First-principles data

OH adsorbed on Ni/Si-terminated NiSi(111) precovered with 10.4 O per nm² (1.16 nm² cell) was studied in rev-vdW-DF2 (remark: the surface itself rearranges; the layer rearranges into a lower form than its reference; the search may have missed a lower arrangement of the layer; may include a further rebuilding of the surface), where its shortest O–Si bond length between adsorbate and surface equals 1.64 Å and its oxygen–hydrogen bond length in the adsorbate equals 0.97 Å.
Within r²SCAN-D4//ωB97X-D3(BJ), the gas-phase dissociative ionization e⁻ + HfCl4(py) → HfCl4 + pyridine⁺ + 2 e⁻ (py: pyridine) (remark: not checked against measurements) is found to have a thermochemical onset at 0 K of 9.79 eV.
the third transition state in the aqueous cleavage of the Si-O bond of Si(OSiH3)(OH)2-OSiH3 (a cluster model of SiO2) by acetic acid (3 further explicit waters, etchant at 1 mol/L, associative path; at this point: Si-O breaks) was studied in B3LYP-D4/C-PCM, where its Si–O distance to the leaving group equals 2.346 Å and its magnitude of the imaginary frequency ν‡ equals 123 cm^-1.
Within HISS, Os_Ga in IGZO (No. 10) (cation-ordered cell, M = 1 μB at charge +2, M = 0 μB at charge +1) (remark: the spin is unsure; such barriers missed their lab check, and real ones can be far lower) is found to have a classical barrier for electron capture at charge state +2 (configuration-coordinate diagram) of 0.10 eV, a Marcus barrier for electron capture in charge state +2 of 0.11 eV and a Marcus barrier for hole capture in charge state +1 of 0.43 eV.
formation of the H⁺ fragment ion from gaseous SiHBr3⁺ by neutral loss of SiBr3 was studied in ωB97M-V//ωB97X-D3(BJ) (remark: not checked against measurements), where its reaction energy for dissociation at 0 K equals 6.90 eV.
Within r²SCAN+rVV10//rev-vdW-DF2, the reaction Ta(N(CH3)2)5(g) + 3 Al(C2H5)3(g) → Al3Ta(s) + 5 CH3NCH2(g) + 9/2 C2H4(g) + 9/2 C2H6(g) + 5/2 H2(g) (remark: this method missed its lab check, putting depositions too far uphill) is found to have a ΔEel for the reaction of 7.08 eV, a ΔG at 200 °C with each gas at 1 bar of -2.14 eV, a ΔG at 300 °C with each gas at 1 bar of -3.83 eV and a ΔG at 400 °C with each gas at 1 bar of -5.50 eV.
Al_Mg in rock-salt magnesia (charge state +1, free-carrier scattering neglected, defect concentration 1 × 10²⁰ cm⁻³, T = 300 K, RTA) was studied in HSE06 (partly with r²SCAN force constants) + T-matrix and Boltzmann transport (remark: the same calculation in r2SCAN missed its lab check on dopants that give free carriers; the defect's scattering is probably a little low), where its phonon frequency f_50 at 50% of the accumulated κph equals 6.1 THz and its mean free path below which phonons carry 50% of the heat equals 40 nm.
Ge_Hf in hafnon (hafnium orthosilicate) (charge -1, spin 1/2, about C2v symmetry, nucleus: O with 1 Si at 1.60 Å and 1 Hf at 2.01 Å, 2.64 Å from the atom with the most spin, mean of 2 alike) was studied in PBEsol on HSE06 geometries (remark: this charge is never the stable one), where its ¹⁷O A_iso equals -6.86 MHz, its ¹⁷O axial hyperfine parameter b with A∥ = a + 2b equals -4.32 MHz, its ¹⁷O quadrupole coupling constant equals -3.07 MHz and its net spin within the atom's Voronoi cell equals 0.031 electrons.